A sheet of Ge2Te3 was studied in rSCAN, where its work function φ equals 5.20 eV.